{"formula": "dissociation of gaseous GaH(OH₂) into GaH and H₂O", "xc": "r2SCAN-D4//ωB97X-D3(BJ)", "remark": "not checked against measurements", "BDE at 0 K [eV]": 0.31}
{"formula": "GaInZnO₄", "sg": "R3m, No. 160", "case": "vanadium at the In position, ordered host, 1×10²⁰ defects per cm³ in charge state +2, excluding free-carrier scattering", "xc": "r2SCAN + T-matrix and Boltzmann transport", "remark": "this method missed its lab check on dopants that give free carriers; the defect's scattering is probably a little low; the change in the bonds probably reaches beyond the atoms calculated; the real, disordered material conducts heat much less well", "average rate of phonon scattering by defects at 0.5 THz [ns⁻¹]": 0.069, "average rate of phonon scattering by defects at 1 THz [ns⁻¹]": 0.89, "average rate of phonon scattering by defects at 1.5 THz [ns⁻¹]": 4.6, "average rate of phonon scattering by defects at 2 THz [ns⁻¹]": 13, "average rate of phonon scattering by defects at 3 THz [ns⁻¹]": 92, "average rate of phonon scattering by defects at 4 THz [ns⁻¹]": 88}
{"formula": "V_O filled by two H in amorphous In-Ga-Zn-O, In:Ga:Zn = 1:3:6", "case": "per-site values, averaged", "xc": "HSE06 (relaxed in HSE06)", "remark": "a learned potential made the glass; not checked against measurements; the RPA puts such levels lower in energy", "(2+/0) level's depth below the conduction band minimum [eV]": -0.23, "+2/0 defect level depth below the conduction band edge (positive = below E_C), after any hop to a lower-energy site in each charge state [eV]": -0.15}
{"formula": "bare C54-phase TiSi₂(001)", "case": "reaction aniline → NHPh* + H* (by N-H scission, with further changes of bonds), cell footprint 1.57 nm²", "xc": "r2SCAN+rVV10", "remark": "this method missed its lab check on barriers; includes a rearrangement of the surface; other bonds change too; the slab has a lower form", "E_a from the adsorbed state [eV]": 1.04}
{"formula": "H abstraction from adsorbed SiH₂OC(CF₃)(CHC(CF₃)(O)), giving SiHOC(CF₃)(CHC(CF₃)(O))* + H*, on Ru(0001)", "xc": "RPBE//rev-vdW-DF2", "remark": "not checked against measurements", "Δ_rE for separately adsorbed species [eV]": -0.04}
{"formula": "silicon (100)-(2×1) with a single chlorine on each dimer atom", "case": "etch step (*Ge)2(*GeCl)SiCl + HCl(g) → (*Ge)2SiCl2 + *GeHCl (HCl breaking the Si-Ge dimer bond; Ge in place of three of the site's Si neighbours), simulation cell with a 1.18 nm² cross-section parallel to the surface", "xc": "HSE06-D3(BJ)//r2SCAN+rVV10", "remark": "r2SCAN+rVV10 missed its lab check on barriers", "intrinsic activation energy (relative to the adsorbed reactant) [eV]": 1.87, "transition-state energy vs. reactants at infinite separation [eV]": 1.68, "energy barrier for the back reaction [eV]": 1.61}
{"formula": "2-atom Mo cluster on α-cristobalite SiO₂(101) at 4.9 Cl nm⁻²", "xc": "r2SCAN+rVV10", "remark": "this method missed its lab check; reactions weren't searched for, so a lower one may exist", "energy of the surface-bond-breaking configuration relative to the lowest-energy intact configuration [eV]": -3.39}
{"formula": "borophosphosilicate glass (BPSG) with 3 B and 2 P atoms per 14 Si atoms (Si₂₈B₆P₄O₇₅ cell)", "case": "one H2 molecule", "xc": "r2SCAN on r2SCAN+rVV10 geometries", "remark": "not checked against measurements; the glass is a bond-switching model; in some cells one of the path's saddles is unconfirmed, so the barrier may be too low", "activation energy for permeation, from the gas phase to the top of the easiest path through the glass (median of 5 cells) [eV]": 0.33, "median migration energy E_m of 5 model cells (deepest site to the peak of the lowest-barrier path across the glass) [eV]": 0.36}
{"formula": "InGaZnO₄ (space group R3m) with 6.25% Ge substitution on the Zn sublattice (7.7×10²⁰ cm⁻³)", "case": "host crystal with unmixed Ga and Zn layers at its undoped r2SCAN lattice constants, regularly spaced neutral dopants, without spin-orbit effects", "xc": "TASK on r2SCAN geometries", "remark": "not checked against measurements", "VBM shift upon doping, with host-core alignment [eV]": -0.069, "spectral weight P_Km(k) of the valence band edge state [%]": 83, "projection of the VBM state onto Ge [%]": 0.0, "energy shift of the bottom of the conduction band on doping, with the cores of the host atoms lined up [eV]": -0.156, "CBM spectral weight [%]": 98, "fraction of the conduction band edge state on germanium [%]": 1.5}
{"formula": "gas-phase dissociative electron attachment e⁻ + NbF4(NHMe) → NbF4⁻ + NHMe", "xc": "B2GP-PLYP-D3(BJ)//ωB97X-D3(BJ)", "remark": "not checked against measurements", "thermodynamic threshold energy at 0 K [eV]": 1.83}
{"formula": "Ti(CH3C(CH2)CH3)Br3 adsorbed on Al-terminated Al3Ti(110)", "xc": "rev-vdW-DF2", "remark": "some starts fell apart, so it may be short-lived", "q_ads (Bader) [e]": -2.23, "work-function difference between the surface with and without the adsorbate, one adsorbate per 1.4 nm² [eV]": 0.14, "highest harmonic vibrational frequency of the adsorbate [1/cm]": 3004}
{"formula": "an intermediate of the gas-phase reaction HfCpCl3 + HOSiH2OSiH2OH → Hf(OSiH2OSiH2OH)Cl3 + CpH", "case": "singlet, whose only reacting bonds are the old Hf-C and the old H-O and the new Hf-O and the new H-C; path: direct proton transfer from the second OH; second reactant: a molecular model of a pair of neighbouring silanols; surface modeled: silica", "xc": "r2SCAN-D4//ωB97X-D3(BJ)", "remark": "not checked against measurements", "298 K enthalpy referenced to the isolated reactants [kJ mol⁻¹]": -78.4}
{"formula": "gaseous c-C4H7F", "case": "name: fluorocyclobutane", "xc": "binary-encounter-Bethe (BEB) theory on Hartree-Fock orbitals with an ωB97M-V threshold", "remark": "not checked against measurements", "position of the maximum in the electron ionisation cross-section [eV]": 84}
{"formula": "thermal ALD of Mo on Mo(110) from MoCl5, then B2H6", "case": "doses: 10 Pa for 2 s then 100 Pa for 10 s, with 5 s purges", "xc": "a mean-field microkinetic model on rev-vdW-DF2 (worse than guessing on published processes)", "remark": "this model missed its lab check; by-products leave only because the model's crowding weakens their binding; self-limited growth", "net areal density of Mo atoms added per cycle at 300 °C [atoms/nm²]": 0.44, "net areal density of Mo atoms added per cycle at 400 °C [atoms/nm²]": 6.3}
{"formula": "AlN(10-10), with one OH on each top Al and one H on each top N, after replacing 2.2 OH per nm² by F", "case": "reaction OH(surface) + HF(g) → F(surface) + H2O(g), simulation cell with a 0.93 nm² cross-section parallel to the surface", "xc": "r2SCAN+rVV10", "remark": "not checked against measurements; the starting surface has a lower form", "mean differential reaction energy over the range from zero to this coverage [eV]": -0.46, "ΔE_r averaged over the coverage interval starting at 1.1 nm⁻² and ending at this coverage [eV]": -0.48}
{"formula": "beta-Si₃N₄", "case": "point defect Ge_N, charge 0, spin 1/2, on the N site with 3 Si at a mean 1.73 Å, about C3h symmetry, nucleus: Si with 4 N at 1.71 to 1.74 Å, 3.98 Å from the atom with the most spin, mean of 6 alike", "xc": "DD-PBE0 on HSE06 geometries", "remark": "this charge is never the stable one", "local spin population from Voronoi analysis [electrons]": 0.001}
{"formula": "clean NiAl(110)", "case": "N atom (bonded to H, N and C) of intact adsorbed benzotriazole, adsorbed at a surface density of 1.08 × 10¹⁴ per cm²", "xc": "RPBE ΔSCF on r2SCAN+rVV10 geometries", "remark": "not checked against measurements", "core-level N 1s binding-energy shift (relative to N bonded to H, C and N in gaseous benzotriazole, after adding the adsorbate-free surface's work function) [eV]": -1.17}
{"formula": "Cu", "sg": "Fm3̄m, No. 225", "case": "(111) cleavage with In replacing Cu atoms at the fracture plane, 4.52 In atoms/nm² (1 per 4 primitive surface cells), charge-neutral supercell, cleaved between atomic layers 2.06 Å apart", "xc": "RPBE on rescaled r2SCAN geometries", "remark": "not checked against measurements", "change in rigid work of separation per In atom relative to the pure crystal [eV]": -0.71, "σ_max of the rigid traction–separation curve (estimated at the r²SCAN peak position) [GPa]": 13.9, "relative change in peak traction compared with the pure crystal, estimated at the r2SCAN peak opening [%]": -19.5}
{"formula": "the reaction N2H4* → NH2NH* + H* on Mo/N-terminated β-Mo2N(001)", "xc": "RPBE//rev-vdW-DF2", "remark": "not checked against measurements", "Δ_rE for separately adsorbed species [eV]": -0.48}
{"formula": "gaseous SiMe2(OEt)", "case": "name: ethoxodimethylsilicon", "xc": "ωB97M-V//ωB97X-D3(BJ)", "r_rms of the orbital vacated on vertical ionisation [Å]": 1.7}
{"formula": "Ca-doped tetragonal (P42/nmc) ZrO₂ with Ca on 3.12% of cation sites and compensating vacancies on 1.56% of O sites", "case": "-2% biaxial strain relative to the polar phase's (001) plane, lowest-energy orientation for this phase, one Zr₃₁CaO₆₃ SQS cell", "xc": "LDA", "remark": "not checked against measurements", "calculated energy band gap (counting any defect levels) [eV]": 3.8}
{"formula": "SiC", "sg": "P6₃mc, No. 186", "case": "single-layer Shockley stacking fault, (4,2) in Zhdanov's notation, in the (0001) plane, 6H, Zhdanov symbol counted toward the Si-face, out-of-plane strain ε_⊥ = +3% (tensile), enthalpy at the corresponding fixed stress, one fault per 47 Å", "xc": "HSE06 on r2SCAN geometries", "remark": "not checked against measurements; a shift away from the gap comes only from the repetition", "calculated BGN [eV]": 0.170, "valence band maximum relative to that of the perfect crystal [eV]": -0.004, "conduction band offset relative to the perfect crystal (positive upward) [eV]": -0.173}
{"formula": "B4 ZnO", "case": "V_O–V_O complex, charge +1, spin 1/2, about C1 symmetry, nucleus: O with 4 Zn at 1.93 to 2.00 Å, 3.8 Å from the atom with the most spin", "xc": "r2SCAN on HSE06 geometries", "remark": "this charge is never the stable one; in a test radical the isotropic part was over 25% off the all-electron value", "isotropic ¹⁷O HFCC [MHz]": -17.2, "¹⁷O dipolar hyperfine coupling T (A∥ = a_iso + 2T) [MHz]": -3.76}
{"formula": "hydroxylated α-Al2O3(0001), with 15.3 bridging OH per nm²", "case": "ordered monolayer of the aminosilane C15H35NSi (O-H* + R-SiMe2(NMe2) → O-SiMe2R* + HNMe2, R = undecyl), 3.41 molecules per nm², 2 per cell", "xc": "rev-vdW-DF2", "remark": "not checked against measurements", "SAM formation energy per molecule vs the unfunctionalized surface and gas-phase precursor (negative if exothermic) [eV]": -0.19, "monolayer formation energy per unit area from the uncoated surface and the gas (negative if favourable) [eV/nm²]": -0.6}